Calculated properties

## TlInS2-II (R-3m), +2.25% shear strain between [0001] and [11-20]
GGA-PBEsol results
minimum optical phonon frequency ω$_{min}$ at the Γ point (imaginary modes negative): 41.81 cm^-1

## AlTa$_4$C$_3$ MAX phase, biaxially strained by +2.4% in the (0001) plane
r²SCAN results
lattice strain perpendicular to the (0001) planes: -1.732 %

## SnSiGe2 (Cm)
MACE-MPA-0 (machine-learned potential) results
atomic volume: 25.3 Å³/atom

## Al$_9$NbZr$_2$ (No. 12)
GGA-PBE results
E$_{form}$: -0.45 eV per atom

## Li2ZnSnS4 (I-42m), +1.5% uniaxial strain along [100], other dimensions held
LDA results
ΔE vs. the undeformed cell: 0.989 meV per atom
tension-positive uniaxial stress: 1.042 GPa

## CuSc$_2$NaO$_4$ (No. 12)
SevenNet-0 (machine-learned potential) results
remark: without LO-TO splitting
ω$_{max}$(Γ): 586 cm^-1

## PbTeO3 (P21/m), +2% uniaxial strain along [010]
r2SCAN+rVV10 results
electron effective mass: 1.89 m_e

## Fe$_2$RbO$_6$ (No. 227)
PET-OMat-S (machine-learned potential) results
G$_{Hill}$: 49.21 GPa
modulus of elasticity (Hill average): 120.0 GPa
elastic stiffness constant C$_{11}$: 133.8 GPa
elastic stiffness constant C$_{12}$: 39.72 GPa
elastic stiffness constant C$_{44}$: 50.69 GPa
Poisson's ratio from the Hill-averaged bulk and shear moduli: 0.219

## AlBiFe2O6 (R3)
GGA-PBEsol results
E$_{form}$: -1.64 eV per atom

## In3P2As (I-4m2)
MACE-MPA-0 (machine-learned potential) results
E$_{form}$: -0.24 eV per atom

## VMnS$_4$ (No. 65)
LDA results
DOS within ~0.2 eV of E$_F$: 0.811 states/eV per atom
spin polarization near E$_F$: -13.93 %
highest spin moment of any atom: 1.235 μ_B

## wurtzite MgSe (P63mc)
GGA-PBE results
E$_{form}$: -1.26 eV per atom
experiment: MgSe (NaCl type (B1), Fm-3m): formation enthalpy -272 kJ/mol, or -1.41 eV/atom (298 K)

## MoCoGe (P-62m)
LDA results
remark: doubtful: it includes the strain energy of another functional's geometry
E$_{form}$: -0.16 eV per atom

## HgCd$_2$MgSe$_4$ (No. 8)
MACE-MPA-0+D3(BJ) (machine-learned potential) results
E$_{form}$: -0.64 eV per atom

## Zn$_2$HgSe$_3$ (No. 71)
GGA-PBEsol results
maximum first-shell bond length around selenium: 2.849 angstrom

## GaAlNSb (Pmm2)
GGA-PBEsol results
remark: without LO-TO splitting
ω$_{max}$(Γ): 714 cm^-1